Calculated properties

MgP4O11 (magnesium ultraphosphate) (Cmce, #64) was studied in r²SCAN shifted to the HSE06 gap, where its n∞ equals 1.53, its clamped-ion dielectric permittivity ε(∞) equals 2.34, its RI at 589 nm equals 1.54, its Δn(λ → ∞) equals 0.022, its Δn at 589 nm equals 0.023 and its Abbe's number equals 84.